* CuAuF5 (C2/c), Cl substituting for F (next to 1 Au), 1 in 20: r2SCAN+rVV10 net spin moment of the cell 4 μB, largest spin moment on one atom 0.775 μB
* hexagonal Gd₂O₃ (P3̄m1, No. 164), point defect H_O (4-fold site), 1/18 substitution: DFT (r2SCAN) (remark: doubtful: the cell isn't fully relaxed) net spin moment of the cell 85 μB, largest spin moment on one atom 6.965 μB
* Ba3SiO5 (I4/mcm), Re substituting for Si, 1 in 4: r2SCAN+rVV10 net spin moment of the cell 1 μB, largest spin moment on one atom 0.392 μB
* perovskite KNiF3 (Pm-3m), Sr substituting for K, 1 in 6: DFT (r2SCAN) (remark: doubtful) net spin moment of the cell 0.001 μB, largest spin moment on one atom 1.627 μB
* La5NO2S4 (P-1), Ge substituting for N, 1 in 4: r2SCAN+D3(BJ)-ATM net spin moment of the cell 1 μB, largest spin moment on one atom 0.369 μB
* Si2CN4 (Pc), Ge substituting for N (3-fold site), 1 in 16: WC net spin moment of the cell 1 μB, largest spin moment on one atom 0.632 μB
* Hf₄ZrS₂Se₈ (P3m1, No. 156), neutral point defect V_Se (site 6 of 8), 45-atom host supercell: rVV10 (remark: doubtful) net spin moment of the cell 0.189 μB, largest spin moment on one atom 0.018 μB
* LaAlTa2O8 (Cm), F substituting for O (site 4 of 8), 6.25% F: DFT (r2SCAN) (remark: doubtful) net spin moment of the cell 0.333 μB, largest spin moment on one atom 0.060 μB